Computed values

1. ScTi7Ni4 (Imma), middle pair: HSE06 (remark: doubtful: it includes the strain energy of another functional's geometry) energy of the pair relative to the two isolated defects -0.024 eV